DFT results

1. C17H9ClN2O2 [P-1, no. 2]: hybrid DFT (HSE06) theoretical energy band gap 3.3 eV
2. Y6C2Te3Se [C2/m, no. 12]: hybrid DFT (HSE06) theoretical energy band gap 0.0 eV
3. K2AuAlCl6 [C2]: r2SCAN+rVV10 theoretical energy band gap 4.3 eV
4. SiO2 [Ama2]: DFT (r2SCAN) theoretical energy band gap 6.4 eV [observed: SiO2 (amorphous, fused silica): band gap = 9.0 eV (298 K)]
5. LiSrHoSe3 [C2/m]: r2SCAN+rVV10 (remark: 4f levels left out) theoretical energy band gap 1.7 eV
6. C15H10F5NO [Cc, no. 9]: hybrid DFT (HSE06) theoretical energy band gap 4.6 eV
7. FeCsSbCl6 [C2, no. 5]: hybrid DFT (HSE06) theoretical energy band gap 3.6 eV
8. C6H5K2NaO7 [P-1, no. 2]: hybrid DFT (HSE06) theoretical energy band gap 6.2 eV
9. Sr2PdSn6 [Amm2]: DFT (r2SCAN) theoretical energy band gap 0.0 eV
10. Rh6MnSiAs3 [P-6m2, no. 187]: DFT (r2SCAN) theoretical energy band gap 0.0 eV
11. Zn4Ag3Cu2 [C2/m, no. 12]: DFT (r2SCAN) theoretical energy band gap 0.0 eV
12. Cu2EuCa2O4Cl2 [I4/mmm, no. 139]: DFT (r2SCAN) theoretical energy band gap 0.0 eV
13. TiNb2O7 [P1]: hybrid DFT (HSE06) theoretical energy band gap 3.6 eV
14. Ag2Sr5F12 [C2/m, no. 12]: hybrid DFT (HSE06) theoretical energy band gap 4.6 eV
15. Rh7Si [Fm-3m, no. 225]: DFT (r2SCAN) theoretical energy band gap 0.0 eV
16. 1T-NiLi2O2: hybrid DFT (HSE06) theoretical energy band gap 5.2 eV